crystal, symmetry, theory, plasma frequency [eV], rms Fermi velocity [×10⁵ m/s], resistivity times mean free path [×10⁻¹⁶ Ω m²], lowest plasma frequency [eV], highest plasma frequency [eV], resistivity times mean free path along best axis [×10⁻¹⁶ Ω m²]
hexagonal PtSn, -, r²SCAN, 7.44, 11.2, 10.2, 5.94, 8.09, 8.64
Fe1 Nb2 V1, P4/mmm, r²SCAN, 5.82, 5.06, 8.04, 5.40, 6.02, 7.47
Al16 Ca2 Pt9, Immm, r²SCAN, 4.18, 5.87, 18.3, 2.38, 5.82, 10.6
Ga8 In3 Sr3, Immm, r²SCAN, 4.29, 7.14, 20.6, 3.30, 4.87, 17.7
Ir1 La8 Pt2, C2/m, r²SCAN, 2.15, 2.56, 29.1, 2.07, 2.19, 27.7
Zr4Nb2C3Bi3, C2/c, r²SCAN, 3.61, 4.24, 17.6, 2.69, 4.11, 14.0
Ag1 Cu2 Ga1, Pmmn, r²SCAN, 7.71, 10.2, 8.81, 6.80, 8.75, 7.32
Ca2 Hf1 P4 Ta1, P2/m, r²SCAN, 3.70, 6.19, 22.9, 2.63, 4.35, 16.9
Al1 Ru1 Y4, C2/c, r²SCAN, 2.13, 2.30, 26.8, 1.66, 2.35, 21.8
Ca2ZnAl, P4/mmm, r²SCAN, 4.44, 6.65, 17.9, 3.65, 5.69, 11.9
Fe2 Hf1 Ta1, P4/mmm, r²SCAN, 3.72, 3.68, 13.9, 3.66, 3.75, 13.7
In4GaSn5, Cmmm, r²SCAN, 8.80, 12.7, 8.44, 7.79, 9.31, 7.60